Relaxed structures from a DFT study of an adlayer of acac on Pt(111)

They can include metastable forms and reference structures, such as a clean host or a free molecule. Learned potentials proposed many of the starting structures, and made any amorphous part.

A slab (C5H7O2Pt76), relaxed in rev-vdW-DF2 with the first 38 atoms held:
90
Lattice="12.1874 0 0 -6.0937 10.5546 0 0 0 27.5" pbc="T T F"
Pt 0 0 6
Pt 4.811 0.555 6
Pt 9.622 1.111 6
Pt 2.245 1.667 6
Pt 7.056 2.222 6
Pt -0.321 2.777 6
Pt 4.49 3.333 6
Pt 9.301 3.889 6
Pt 1.924 4.444 6
Pt 6.735 5 6
Pt -0.641 5.555 6
Pt 4.169 6.111 6
Pt -3.207 6.666 6
Pt 1.604 7.222 6
Pt 6.414 7.777 6
Pt -0.962 8.333 6
Pt 3.849 8.888 6
Pt -3.528 9.444 6
Pt 1.283 9.999 6
Pt 3.207 0.37 8.283
Pt 8.018 0.926 8.283
Pt 0.641 1.481 8.283
Pt 5.452 2.037 8.283
Pt 10.263 2.592 8.283
Pt 2.886 3.148 8.283
Pt 7.697 3.703 8.283
Pt 0.321 4.259 8.283
Pt 5.132 4.814 8.283
Pt -2.245 5.37 8.283
Pt 2.566 5.925 8.283
Pt 7.377 6.481 8.283
Pt 0 7.036 8.283
Pt 4.811 7.592 8.283
Pt -2.566 8.147 8.283
Pt 2.245 8.703 8.283
Pt -5.132 9.258 8.283
Pt -0.321 9.814 8.283
Pt 4.49 10.369 8.283
Pt 1.612 0.18 10.532
Pt 11.236 1.281 10.532
Pt 8.668 2.393 10.533
Pt 1.296 2.949 10.536
Pt 6.093 3.512 10.531
Pt -1.275 4.06 10.535
Pt 3.533 4.615 10.538
Pt 8.347 5.168 10.534
Pt 0.971 5.723 10.537
Pt 5.78 6.286 10.54
Pt 3.217 7.393 10.536
Pt -4.158 7.949 10.533
Pt 5.461 9.065 10.534
Pt 6.412 0.726 10.574
Pt 3.868 1.827 10.572
Pt -1.584 6.855 10.558
Pt 0.647 8.51 10.581
Pt -1.906 9.627 10.571
Pt 2.874 10.168 10.562
Pt 9.663 1.111 12.822
Pt 2.245 1.659 12.839
Pt 7.093 2.253 12.8
Pt -0.3 2.757 12.835
Pt 4.508 3.34 12.839
Pt 9.33 3.879 12.837
Pt 1.948 4.414 12.842
Pt 6.753 4.993 12.84
Pt -0.614 5.505 12.833
Pt 4.198 6.09 12.842
Pt -3.208 6.636 12.822
Pt 1.653 7.161 12.827
Pt 6.427 7.758 12.835
Pt 3.896 8.856 12.831
Pt -3.551 9.421 12.801
Pt -6.08 10.542 12.84
Pt 4.815 0.564 12.94
Pt -0.939 8.265 12.875
Pt 1.343 9.967 12.878
C 4.971 0.375 15.044
O -1.235 8.508 15.046
O 1.219 10.295 15.031
C -1.729 9.608 15.39
C 6.4 0.484 15.455
H 4.386 1.188 15.493
H -3.63 10.409 16
H 6.403 2.495 16.164
H -3.423 8.641 16.287
C -2.926 9.618 16.3
C 6.733 1.501 16.508
H 7.811 1.513 16.701
H -2.594 9.845 17.328
H 6.181 1.282 17.437

A slab (C5H7O2Pt76), relaxed in rev-vdW-DF2 with the first 38 atoms held:
90
Lattice="12.1874 0 0 -6.0937 10.5546 0 0 0 27.5" pbc="T T F"
Pt 0 0 6
Pt 4.811 0.555 6
Pt 9.622 1.111 6
Pt 2.245 1.667 6
Pt 7.056 2.222 6
Pt -0.321 2.777 6
Pt 4.49 3.333 6
Pt 9.301 3.889 6
Pt 1.924 4.444 6
Pt 6.735 5 6
Pt -0.641 5.555 6
Pt 4.169 6.111 6
Pt -3.207 6.666 6
Pt 1.604 7.222 6
Pt 6.414 7.777 6
Pt -0.962 8.333 6
Pt 3.849 8.888 6
Pt -3.528 9.444 6
Pt 1.283 9.999 6
Pt 3.207 0.37 8.283
Pt 8.018 0.926 8.283
Pt 0.641 1.481 8.283
Pt 5.452 2.037 8.283
Pt 10.263 2.592 8.283
Pt 2.886 3.148 8.283
Pt 7.697 3.703 8.283
Pt 0.321 4.259 8.283
Pt 5.132 4.814 8.283
Pt -2.245 5.37 8.283
Pt 2.566 5.925 8.283
Pt 7.377 6.481 8.283
Pt 0 7.036 8.283
Pt 4.811 7.592 8.283
Pt -2.566 8.147 8.283
Pt 2.245 8.703 8.283
Pt -5.132 9.258 8.283
Pt -0.321 9.814 8.283
Pt 4.49 10.369 8.283
Pt 1.61 0.185 10.528
Pt 6.425 0.738 10.54
Pt 11.234 1.289 10.534
Pt 3.853 1.855 10.533
Pt 8.669 2.398 10.528
Pt 1.293 2.965 10.539
Pt 6.108 3.516 10.538
Pt -1.27 4.076 10.549
Pt 3.539 4.633 10.535
Pt 5.788 6.293 10.543
Pt 3.221 7.403 10.53
Pt 5.472 9.067 10.537
Pt -1.912 9.623 10.549
Pt 2.9 10.172 10.534
Pt 8.356 5.196 10.563
Pt 0.956 5.739 10.568
Pt -1.6 6.849 10.582
Pt -4.149 7.944 10.567
Pt 0.636 8.512 10.567
Pt 0.019 0.007 12.841
Pt 4.836 0.584 12.819
Pt 9.652 1.111 12.835
Pt 2.271 1.673 12.837
Pt 7.075 2.225 12.839
Pt -0.29 2.76 12.819
Pt 4.514 3.339 12.836
Pt 9.301 3.855 12.802
Pt 1.98 4.433 12.835
Pt 6.738 4.991 12.837
Pt 4.205 6.114 12.841
Pt 1.686 7.233 12.834
Pt 6.415 7.791 12.843
Pt 3.881 8.898 12.838
Pt -3.538 9.48 12.805
Pt 1.334 10.024 12.833
Pt -0.564 5.556 12.874
Pt -3.22 6.666 12.938
Pt -0.894 8.353 12.87
O -0.924 5.392 15.037
C -2.974 6.689 15.041
O -1.269 8.417 15.032
C -2.115 5.525 15.406
C -2.384 8.005 15.427
H 8.218 6.577 15.49
H 8.48 4.236 16.041
H -4.19 8.942 16.088
H -2.052 3.635 16.422
C 9.494 4.521 16.363
C -3.147 8.827 16.425
H -2.681 9.812 16.546
H -2.786 4.979 17.363
H -3.177 8.303 17.395

A slab (C5H7O2Pt76), relaxed in rev-vdW-DF2 with the first 38 atoms held:
90
Lattice="12.1874 0 0 -6.0937 10.5546 0 0 0 27.5" pbc="T T F"
Pt 0 0 6
Pt 4.811 0.555 6
Pt 9.622 1.111 6
Pt 2.245 1.667 6
Pt 7.056 2.222 6
Pt -0.321 2.777 6
Pt 4.49 3.333 6
Pt 9.301 3.889 6
Pt 1.924 4.444 6
Pt 6.735 5 6
Pt -0.641 5.555 6
Pt 4.169 6.111 6
Pt -3.207 6.666 6
Pt 1.604 7.222 6
Pt 6.414 7.777 6
Pt -0.962 8.333 6
Pt 3.849 8.888 6
Pt -3.528 9.444 6
Pt 1.283 9.999 6
Pt 3.207 0.37 8.283
Pt 8.018 0.926 8.283
Pt 0.641 1.481 8.283
Pt 5.452 2.037 8.283
Pt 10.263 2.592 8.283
Pt 2.886 3.148 8.283
Pt 7.697 3.703 8.283
Pt 0.321 4.259 8.283
Pt 5.132 4.814 8.283
Pt -2.245 5.37 8.283
Pt 2.566 5.925 8.283
Pt 7.377 6.481 8.283
Pt 0 7.036 8.283
Pt 4.811 7.592 8.283
Pt -2.566 8.147 8.283
Pt 2.245 8.703 8.283
Pt -5.132 9.258 8.283
Pt -0.321 9.814 8.283
Pt 4.49 10.369 8.283
Pt 1.603 0.192 10.531
Pt 11.232 1.299 10.525
Pt 8.661 2.405 10.549
Pt 1.3 2.965 10.534
Pt -1.271 4.079 10.527
Pt 3.544 4.621 10.53
Pt 8.345 5.186 10.532
Pt 0.974 5.746 10.538
Pt 5.775 6.291 10.532
Pt 3.208 7.409 10.534
Pt -4.171 7.963 10.532
Pt 5.444 9.078 10.536
Pt 6.413 0.733 10.554
Pt 3.869 1.828 10.58
Pt 6.122 3.487 10.599
Pt -1.588 6.873 10.563
Pt 0.637 8.529 10.591
Pt -1.918 9.631 10.561
Pt 2.862 10.181 10.558
Pt 0.007 0.012 12.837
Pt 9.678 1.119 12.8
Pt 2.232 1.688 12.839
Pt -0.304 2.792 12.83
Pt 4.47 3.376 12.84
Pt 9.336 3.922 12.815
Pt 1.938 4.456 12.839
Pt 6.734 5.057 12.836
Pt -0.613 5.54 12.826
Pt 4.178 6.132 12.835
Pt -3.218 6.672 12.82
Pt 1.642 7.219 12.839
Pt 6.412 7.797 12.833
Pt 3.857 8.898 12.835
Pt -3.563 9.454 12.804
Pt 4.788 0.569 12.916
Pt 7.067 2.301 12.889
Pt -0.937 8.303 12.89
Pt 1.291 10.039 12.945
O 7.388 1.602 14.815
C 5.383 0.316 14.911
C 6.929 0.342 14.891
O -1.191 8.508 15.013
H 5.044 1.224 15.434
C -1.32 9.662 15.494
H 2.658 10.153 15.764
H 1.284 9.015 15.9
C 1.576 10.073 15.931
H -2.976 10.461 16.547
C -2.115 9.803 16.754
H 1.35 10.485 16.932
H -2.472 8.828 17.101
H -1.516 10.298 17.534

A slab (C5H7O2Pt76), relaxed in rev-vdW-DF2 with the first 38 atoms held:
90
Lattice="12.1874 0 0 -6.0937 10.5546 0 0 0 27.5" pbc="T T F"
Pt 0 0 6
Pt 4.811 0.555 6
Pt 9.622 1.111 6
Pt 2.245 1.667 6
Pt 7.056 2.222 6
Pt -0.321 2.777 6
Pt 4.49 3.333 6
Pt 9.301 3.889 6
Pt 1.924 4.444 6
Pt 6.735 5 6
Pt -0.641 5.555 6
Pt 4.169 6.111 6
Pt -3.207 6.666 6
Pt 1.604 7.222 6
Pt 6.414 7.777 6
Pt -0.962 8.333 6
Pt 3.849 8.888 6
Pt -3.528 9.444 6
Pt 1.283 9.999 6
Pt 3.207 0.37 8.283
Pt 8.018 0.926 8.283
Pt 0.641 1.481 8.283
Pt 5.452 2.037 8.283
Pt 10.263 2.592 8.283
Pt 2.886 3.148 8.283
Pt 7.697 3.703 8.283
Pt 0.321 4.259 8.283
Pt 5.132 4.814 8.283
Pt -2.245 5.37 8.283
Pt 2.566 5.925 8.283
Pt 7.377 6.481 8.283
Pt 0 7.036 8.283
Pt 4.811 7.592 8.283
Pt -2.566 8.147 8.283
Pt 2.245 8.703 8.283
Pt -5.132 9.258 8.283
Pt -0.321 9.814 8.283
Pt 4.49 10.369 8.283
Pt 1.61 0.185 10.528
Pt 6.425 0.738 10.54
Pt 11.233 1.289 10.534
Pt 3.853 1.855 10.533
Pt 8.669 2.398 10.528
Pt 1.292 2.965 10.539
Pt 6.108 3.516 10.538
Pt -1.27 4.076 10.549
Pt 3.539 4.633 10.535
Pt 5.788 6.292 10.543
Pt 3.221 7.402 10.53
Pt 5.472 9.067 10.537
Pt -1.911 9.624 10.549
Pt 2.9 10.172 10.535
Pt 8.356 5.196 10.564
Pt 0.955 5.739 10.568
Pt -1.6 6.849 10.583
Pt -4.149 7.944 10.567
Pt 0.636 8.513 10.566
Pt 0.019 0.007 12.841
Pt 4.836 0.584 12.819
Pt 9.652 1.111 12.835
Pt 2.271 1.674 12.837
Pt 7.075 2.224 12.84
Pt -0.29 2.76 12.818
Pt 4.514 3.339 12.836
Pt 9.3 3.854 12.803
Pt 1.98 4.434 12.835
Pt 6.738 4.99 12.838
Pt 4.204 6.114 12.841
Pt 1.685 7.233 12.834
Pt 6.415 7.791 12.842
Pt 3.881 8.898 12.838
Pt -3.538 9.479 12.804
Pt 1.334 10.024 12.833
Pt -0.566 5.557 12.875
Pt -3.22 6.664 12.938
Pt -0.894 8.353 12.87
O -0.92 5.391 15.033
C -2.975 6.683 15.041
O -1.276 8.416 15.035
C -2.104 5.531 15.418
C -2.398 8.008 15.416
H 8.218 6.566 15.49
H -4.227 8.929 16.044
H 8.519 4.224 16.076
C 9.521 4.545 16.402
C -3.184 8.844 16.386
H -2.005 3.676 16.493
H -2.737 9.84 16.48
H -2.784 5.03 17.386
H -3.205 8.348 17.371

A slab (C5H7O2Pt76), relaxed in rev-vdW-DF2 with the first 38 atoms held:
90
Lattice="12.1874 0 0 -6.0937 10.5546 0 0 0 27.5" pbc="T T F"
Pt 0 0 6
Pt 4.811 0.555 6
Pt 9.622 1.111 6
Pt 2.245 1.667 6
Pt 7.056 2.222 6
Pt -0.321 2.777 6
Pt 4.49 3.333 6
Pt 9.301 3.889 6
Pt 1.924 4.444 6
Pt 6.735 5 6
Pt -0.641 5.555 6
Pt 4.169 6.111 6
Pt -3.207 6.666 6
Pt 1.604 7.222 6
Pt 6.414 7.777 6
Pt -0.962 8.333 6
Pt 3.849 8.888 6
Pt -3.528 9.444 6
Pt 1.283 9.999 6
Pt 3.207 0.37 8.283
Pt 8.018 0.926 8.283
Pt 0.641 1.481 8.283
Pt 5.452 2.037 8.283
Pt 10.263 2.592 8.283
Pt 2.886 3.148 8.283
Pt 7.697 3.703 8.283
Pt 0.321 4.259 8.283
Pt 5.132 4.814 8.283
Pt -2.245 5.37 8.283
Pt 2.566 5.925 8.283
Pt 7.377 6.481 8.283
Pt 0 7.036 8.283
Pt 4.811 7.592 8.283
Pt -2.566 8.147 8.283
Pt 2.245 8.703 8.283
Pt -5.132 9.258 8.283
Pt -0.321 9.814 8.283
Pt 4.49 10.369 8.283
Pt 6.4 0.737 10.539
Pt 11.227 1.296 10.547
Pt 8.651 2.407 10.532
Pt 8.348 5.179 10.524
Pt 5.772 6.298 10.529
Pt -1.598 6.834 10.528
Pt 3.194 7.408 10.53
Pt -4.169 7.965 10.537
Pt 0.632 8.507 10.537
Pt 5.449 9.071 10.527
Pt -1.93 9.625 10.535
Pt 2.875 10.179 10.533
Pt 1.616 0.207 10.558
Pt 3.84 1.862 10.589
Pt 1.292 2.961 10.556
Pt 6.07 3.515 10.563
Pt -1.259 4.037 10.604
Pt 3.524 4.625 10.562
Pt 0.978 5.713 10.579
Pt 4.805 0.523 12.839
Pt 9.591 1.098 12.815
Pt 7.067 2.208 12.829
Pt 9.259 3.909 12.838
Pt 6.748 5.028 12.813
Pt -0.664 5.6 12.84
Pt 4.181 6.154 12.8
Pt -3.212 6.676 12.835
Pt 1.596 7.249 12.841
Pt 6.417 7.783 12.834
Pt -0.973 8.336 12.835
Pt 3.834 8.896 12.835
Pt -3.533 9.443 12.834
Pt 1.269 9.999 12.835
Pt 6.078 10.516 12.8
Pt 2.213 1.675 12.947
Pt -0.387 2.795 12.894
Pt 4.519 3.309 12.888
Pt 1.924 4.48 12.916
O 0.193 2.286 14.82
C 1.531 2.368 14.896
C 1.997 3.841 14.913
O 4.396 3.617 15.013
H 1.224 4.427 15.435
C 3.331 4.084 15.489
H 1.725 0.409 15.77
C 2.111 1.423 15.936
H 3.208 1.402 15.904
H 3.027 5.912 16.519
C 3.428 4.908 16.735
H 1.782 1.758 16.937
H 4.468 4.989 17.069
H 2.798 4.478 17.53

A slab (C10H14O4Pt76), relaxed in rev-vdW-DF2 with the first 38 atoms held:
104
Lattice="12.1874 0 0 -6.0937 10.5546 0 0 0 27.5" pbc="T T F"
Pt 0 0 6
Pt 4.811 0.555 6
Pt 9.622 1.111 6
Pt 2.245 1.667 6
Pt 7.056 2.222 6
Pt -0.321 2.777 6
Pt 4.49 3.333 6
Pt 9.301 3.889 6
Pt 1.924 4.444 6
Pt 6.735 5 6
Pt -0.641 5.555 6
Pt 4.169 6.111 6
Pt -3.207 6.666 6
Pt 1.604 7.222 6
Pt 6.414 7.777 6
Pt -0.962 8.333 6
Pt 3.849 8.888 6
Pt -3.528 9.444 6
Pt 1.283 9.999 6
Pt 3.207 0.37 8.283
Pt 8.018 0.926 8.283
Pt 0.641 1.481 8.283
Pt 5.452 2.037 8.283
Pt 10.263 2.592 8.283
Pt 2.886 3.148 8.283
Pt 7.697 3.703 8.283
Pt 0.321 4.259 8.283
Pt 5.132 4.814 8.283
Pt -2.245 5.37 8.283
Pt 2.566 5.925 8.283
Pt 7.377 6.481 8.283
Pt 0 7.036 8.283
Pt 4.811 7.592 8.283
Pt -2.566 8.147 8.283
Pt 2.245 8.703 8.283
Pt -5.132 9.258 8.283
Pt -0.321 9.814 8.283
Pt 4.49 10.369 8.283
Pt 1.625 0.185 10.547
Pt 11.244 1.271 10.524
Pt 8.674 2.388 10.527
Pt 6.081 3.502 10.547
Pt -1.27 4.057 10.524
Pt 8.356 5.158 10.526
Pt 5.788 6.274 10.53
Pt 3.216 7.39 10.524
Pt -4.151 7.941 10.527
Pt 5.467 9.052 10.526
Pt 6.415 0.72 10.568
Pt 3.866 1.825 10.595
Pt 1.311 2.951 10.565
Pt 3.525 4.602 10.569
Pt 0.982 5.707 10.558
Pt -1.575 6.848 10.551
Pt 0.649 8.504 10.571
Pt -1.903 9.618 10.567
Pt 2.878 10.162 10.555
Pt 9.665 1.087 12.823
Pt 7.129 2.22 12.8
Pt -0.328 2.73 12.802
Pt 9.335 3.862 12.842
Pt 6.788 4.987 12.831
Pt -0.628 5.495 12.83
Pt 4.228 6.108 12.803
Pt -3.193 6.617 12.823
Pt 1.663 7.172 12.82
Pt 6.447 7.743 12.835
Pt 3.905 8.847 12.833
Pt -3.535 9.376 12.806
Pt 6.1 10.507 12.83
Pt 4.853 0.502 12.921
Pt 2.259 1.59 12.875
Pt 4.567 3.307 12.875
Pt 1.941 4.417 12.93
Pt -0.924 8.237 12.875
Pt 1.365 9.95 12.876
C 4.97 0.327 15.031
O 2.003 1.859 15.117
O 4.349 3.615 15.132
C 2.027 4.271 15.064
O -1.194 8.457 15.053
O 1.223 10.269 15.059
C 6.399 0.484 15.428
H 4.361 1.139 15.445
C 1.445 2.95 15.399
C 3.459 4.457 15.408
C -1.685 9.554 15.414
H 1.413 5.09 15.458
H -0.491 3.751 15.934
H 3.239 6.547 15.912
H -0.318 1.969 16.137
H 6.275 2.526 16.06
H -3.6 10.273 16.055
C 0.188 2.938 16.23
C 3.817 5.667 16.231
H 4.892 5.873 16.156
C 6.718 1.578 16.407
C -2.836 9.55 16.38
H 7.803 1.678 16.526
H -3.262 8.543 16.459
H 0.464 3.101 17.287
H 3.559 5.465 17.286
H 6.253 1.347 17.381
H -2.48 9.883 17.37

A slab (C10H14O4Pt76), relaxed in rev-vdW-DF2 with the first 38 atoms held:
104
Lattice="12.1874 0 0 -6.0937 10.5546 0 0 0 27.5" pbc="T T F"
Pt 0 0 6
Pt 4.811 0.555 6
Pt 9.622 1.111 6
Pt 2.245 1.667 6
Pt 7.056 2.222 6
Pt -0.321 2.777 6
Pt 4.49 3.333 6
Pt 9.301 3.889 6
Pt 1.924 4.444 6
Pt 6.735 5 6
Pt -0.641 5.555 6
Pt 4.169 6.111 6
Pt -3.207 6.666 6
Pt 1.604 7.222 6
Pt 6.414 7.777 6
Pt -0.962 8.333 6
Pt 3.849 8.888 6
Pt -3.528 9.444 6
Pt 1.283 9.999 6
Pt 3.207 0.37 8.283
Pt 8.018 0.926 8.283
Pt 0.641 1.481 8.283
Pt 5.452 2.037 8.283
Pt 10.263 2.592 8.283
Pt 2.886 3.148 8.283
Pt 7.697 3.703 8.283
Pt 0.321 4.259 8.283
Pt 5.132 4.814 8.283
Pt -2.245 5.37 8.283
Pt 2.566 5.925 8.283
Pt 7.377 6.481 8.283
Pt 0 7.036 8.283
Pt 4.811 7.592 8.283
Pt -2.566 8.147 8.283
Pt 2.245 8.703 8.283
Pt -5.132 9.258 8.283
Pt -0.321 9.814 8.283
Pt 4.49 10.369 8.283
Pt 1.625 0.185 10.547
Pt 11.244 1.271 10.524
Pt 8.674 2.388 10.527
Pt 6.081 3.502 10.547
Pt -1.27 4.057 10.524
Pt 8.357 5.158 10.525
Pt 5.789 6.274 10.53
Pt 3.216 7.39 10.524
Pt -4.151 7.941 10.527
Pt 5.467 9.052 10.526
Pt 6.415 0.72 10.568
Pt 3.866 1.825 10.595
Pt 1.311 2.951 10.565
Pt 3.525 4.602 10.569
Pt 0.982 5.707 10.558
Pt -1.574 6.848 10.55
Pt 0.649 8.504 10.571
Pt -1.903 9.618 10.567
Pt 2.878 10.162 10.555
Pt 9.666 1.087 12.823
Pt 7.129 2.22 12.8
Pt -0.327 2.73 12.802
Pt 9.335 3.863 12.842
Pt 6.788 4.987 12.831
Pt -0.628 5.495 12.83
Pt 4.228 6.108 12.803
Pt -3.193 6.617 12.823
Pt 1.663 7.172 12.82
Pt 6.447 7.744 12.835
Pt 3.905 8.847 12.833
Pt -3.535 9.376 12.806
Pt 6.1 10.508 12.83
Pt 4.853 0.502 12.921
Pt 2.259 1.59 12.876
Pt 4.568 3.306 12.874
Pt 1.942 4.418 12.93
Pt -0.924 8.237 12.874
Pt 1.365 9.95 12.876
C 4.97 0.326 15.031
O 2.004 1.863 15.119
O 4.354 3.614 15.13
C 2.033 4.276 15.064
O -1.194 8.457 15.053
O 1.222 10.267 15.059
C 6.399 0.483 15.428
H 4.361 1.139 15.445
C 1.449 2.956 15.401
C 3.466 4.458 15.406
C -1.687 9.553 15.413
H 1.421 5.096 15.459
H -0.486 3.759 15.933
H 3.249 6.549 15.915
H -0.314 1.978 16.145
H 6.273 2.523 16.062
H 4.903 5.873 16.149
H -3.602 10.273 16.052
C 0.192 2.947 16.233
C 3.828 5.667 16.229
C 6.718 1.577 16.407
C -2.839 9.549 16.377
H 7.803 1.678 16.523
H -3.265 8.543 16.455
H 0.469 3.116 17.289
H 3.577 5.463 17.285
H 6.257 1.343 17.383
H -2.483 9.881 17.369

A slab (C10H14O4Pt76), relaxed in rev-vdW-DF2 with the first 38 atoms held:
104
Lattice="12.1874 0 0 -6.0937 10.5546 0 0 0 27.5" pbc="T T F"
Pt 0 0 6
Pt 4.811 0.555 6
Pt 9.622 1.111 6
Pt 2.245 1.667 6
Pt 7.056 2.222 6
Pt -0.321 2.777 6
Pt 4.49 3.333 6
Pt 9.301 3.889 6
Pt 1.924 4.444 6
Pt 6.735 5 6
Pt -0.641 5.555 6
Pt 4.169 6.111 6
Pt -3.207 6.666 6
Pt 1.604 7.222 6
Pt 6.414 7.777 6
Pt -0.962 8.333 6
Pt 3.849 8.888 6
Pt -3.528 9.444 6
Pt 1.283 9.999 6
Pt 3.207 0.37 8.283
Pt 8.018 0.926 8.283
Pt 0.641 1.481 8.283
Pt 5.452 2.037 8.283
Pt 10.263 2.592 8.283
Pt 2.886 3.148 8.283
Pt 7.697 3.703 8.283
Pt 0.321 4.259 8.283
Pt 5.132 4.814 8.283
Pt -2.245 5.37 8.283
Pt 2.566 5.925 8.283
Pt 7.377 6.481 8.283
Pt 0 7.036 8.283
Pt 4.811 7.592 8.283
Pt -2.566 8.147 8.283
Pt 2.245 8.703 8.283
Pt -5.132 9.258 8.283
Pt -0.321 9.814 8.283
Pt 4.49 10.369 8.283
Pt 8.673 2.378 10.528
Pt 6.114 3.508 10.523
Pt 3.521 4.618 10.547
Pt 8.354 5.171 10.514
Pt 5.799 6.287 10.528
Pt 3.218 7.393 10.522
Pt 5.47 9.059 10.526
Pt 2.889 10.16 10.52
Pt 1.635 0.169 10.587
Pt 6.398 0.727 10.572
Pt 11.255 1.288 10.556
Pt 3.859 1.837 10.559
Pt 1.304 2.936 10.592
Pt -1.257 4.059 10.555
Pt 0.96 5.718 10.563
Pt -1.583 6.83 10.569
Pt -4.138 7.974 10.556
Pt 0.609 8.504 10.582
Pt -1.918 9.623 10.553
Pt 9.629 1.067 12.824
Pt 7.094 2.205 12.836
Pt 4.565 3.346 12.799
Pt 9.29 3.848 12.798
Pt 6.763 4.981 12.842
Pt 4.232 6.109 12.822
Pt -3.224 6.605 12.803
Pt 1.689 7.227 12.796
Pt 6.448 7.753 12.835
Pt 3.895 8.865 12.832
Pt 1.349 9.99 12.835
Pt 6.108 10.476 12.839
Pt 4.861 0.56 12.913
Pt 2.246 1.598 12.876
Pt -0.319 2.695 12.87
Pt 2.006 4.428 12.864
Pt -0.622 5.508 12.906
Pt -0.889 8.28 12.888
Pt -3.457 9.382 12.968
C 4.363 0.194 14.924
O -1.59 8.38 14.855
C -2.475 9.399 14.907
O 2.528 1.752 14.996
O -0.571 2.921 15.048
C -0.522 5.344 15.019
O 1.829 4.756 15.052
H 5.323 0.051 15.443
C -1.06 4.015 15.415
C 0.91 5.544 15.383
H -1.139 6.156 15.424
C 3.633 1.356 15.451
H -4.028 8.195 15.791
H -4.329 9.953 15.915
H 0.645 7.588 15.99
C -3.557 9.174 15.952
H 9.198 4.694 16.053
H 5.23 2.435 16.344
C 1.224 6.701 16.291
H 2.299 6.916 16.279
C -2.199 4.008 16.398
H 9.586 2.994 16.507
C 4.213 2.105 16.613
H 3.592 2.976 16.853
H -3.085 9.178 16.953
H 0.913 6.443 17.319
H -1.847 4.38 17.375
H 4.307 1.442 17.487

A slab (C10H14O4Pt76), relaxed in rev-vdW-DF2 with the first 38 atoms held:
104
Lattice="12.1874 0 0 -6.0937 10.5546 0 0 0 27.5" pbc="T T F"
Pt 0 0 6
Pt 4.811 0.555 6
Pt 9.622 1.111 6
Pt 2.245 1.667 6
Pt 7.056 2.222 6
Pt -0.321 2.777 6
Pt 4.49 3.333 6
Pt 9.301 3.889 6
Pt 1.924 4.444 6
Pt 6.735 5 6
Pt -0.641 5.555 6
Pt 4.169 6.111 6
Pt -3.207 6.666 6
Pt 1.604 7.222 6
Pt 6.414 7.777 6
Pt -0.962 8.333 6
Pt 3.849 8.888 6
Pt -3.528 9.444 6
Pt 1.283 9.999 6
Pt 3.207 0.37 8.283
Pt 8.018 0.926 8.283
Pt 0.641 1.481 8.283
Pt 5.452 2.037 8.283
Pt 10.263 2.592 8.283
Pt 2.886 3.148 8.283
Pt 7.697 3.703 8.283
Pt 0.321 4.259 8.283
Pt 5.132 4.814 8.283
Pt -2.245 5.37 8.283
Pt 2.566 5.925 8.283
Pt 7.377 6.481 8.283
Pt 0 7.036 8.283
Pt 4.811 7.592 8.283
Pt -2.566 8.147 8.283
Pt 2.245 8.703 8.283
Pt -5.132 9.258 8.283
Pt -0.321 9.814 8.283
Pt 4.49 10.369 8.283
Pt 6.426 0.744 10.529
Pt 3.843 1.843 10.513
Pt 3.537 4.617 10.541
Pt 0.965 5.741 10.52
Pt 5.795 6.278 10.541
Pt -4.169 7.947 10.548
Pt 0.665 8.52 10.52
Pt -1.921 9.631 10.517
Pt 2.908 10.197 10.545
Pt 1.561 0.182 10.578
Pt 11.216 1.295 10.55
Pt 8.677 2.402 10.59
Pt 1.252 2.957 10.559
Pt 6.119 3.527 10.56
Pt -1.293 4.068 10.563
Pt 8.346 5.166 10.61
Pt -1.624 6.85 10.55
Pt 3.237 7.365 10.572
Pt 5.471 9.05 10.569
Pt 4.835 0.551 12.829
Pt 2.287 1.673 12.828
Pt 7.041 2.195 12.848
Pt 4.49 3.287 12.805
Pt 1.923 4.435 12.807
Pt -0.599 5.587 12.797
Pt 1.582 7.243 12.832
Pt -0.927 8.36 12.812
Pt 3.807 8.881 12.798
Pt -3.464 9.465 12.791
Pt 1.291 10.011 12.834
Pt -0.301 2.795 12.896
Pt 9.245 3.861 12.9
Pt 4.116 6.105 12.877
Pt -3.159 6.659 12.883
Pt 6.435 7.771 12.87
Pt -6.04 10.522 12.882
Pt 9.663 1.088 12.966
Pt 6.681 5.004 12.965
O 11.524 0.036 14.841
O 4.655 5.673 14.831
C 10.667 1.075 14.907
C -0.751 2.405 14.916
C 5.994 5.754 14.914
C 6.46 7.218 14.894
O 9.621 3.975 15.033
O -3.331 6.981 15.033
H 0.222 2.244 15.405
C -1.428 3.6 15.427
C 7.793 7.524 15.435
H 5.681 7.841 15.361
H 6.18 3.814 15.825
H 3.006 10.451 15.802
H 8.827 1.661 15.919
C 9.586 0.869 15.956
C 6.567 4.831 15.973
H 7.663 4.813 15.95
H 0.286 4.609 16.203
H -4.831 9.445 16.231
C -0.756 4.406 16.499
C -4.307 8.526 16.546
H -1.29 5.35 16.66
H -3.262 8.746 16.792
H 10.062 0.869 16.955
H 6.227 5.191 16.963
H -0.719 3.825 17.435
H 7.349 8.148 17.435
